Calculated properties

The etch step *Zr + *OH + HCl(g) + H2O(g) → *Zr-Cl + H2O(g) + H2O(g) (HCl turning OH into H2O, with H2O as the proton's relay) on hydroxylated monoclinic ZrO2(001) with 7.5 bridging OH per nm² (computational cell spanning 1.07 nm² in the surface plane) was studied in r²SCAN+rVV10 (remark: not checked against measurements; a better way to the gas may need less; no saddle was found), where its ΔE_overall (maximum of later-state minus earlier-state energy, incl. desorption) equals 2.01 eV.
The reaction CoCp(CO)2 → Co(C5H5)(CO)* + CO (neutral ligand's displacement) on β-Si3N4(0001), surface coverage 6.0 NH2 nm⁻² and 6.0 NH nm⁻² (cell cross-section 1.50 nm² parallel to the surface) was studied in r²SCAN+rVV10 (remark: not checked against measurements; a spin crossing wasn't calculated), where its ΔE‡_overall, largest rise from any state to a subsequent one, desorption step included equals 1.49 eV.
Within rev-vdW-DF2, near-surface S diffusion into the Si-terminated CoSi2(111) slab (S coverage 2.0 × 10¹⁴ cm⁻², on-surface → subsurface (to 2.58 Å depth), lowest-energy site for each) (remark: not checked against measurements; the thin clean slab is slightly more stable with its upper planes slid; a lower route may have been missed; the saddle leads to a state with a displaced host atom) is found to have an overall energy barrier without zero-point correction of 4.37 eV and a ZPE-corrected barrier minus uncorrected barrier of 0.01 eV.
Within r²SCAN+rVV10, the etch step (*Ge)2(*GeH)Ge• + Cl2(g) → (*Ge)2(*GeH)GeCl + Cl(g) (the dangling bond taking Cl from Cl2) on (2×1) Ge(100) with one hydrogen atom chemisorbed on each atom of the surface dimers (computational cell spanning 1.28 nm² in the surface plane) (remark: this method missed its lab check on barriers; no saddle was found; other bonds change too; semilocal DFT tends to lower or remove radicals' barriers; the barrier from the intact adsorbed state is unknown) is found to have a ΔE_overall (maximum of later-state minus earlier-state energy, incl. desorption) of 1.64 eV.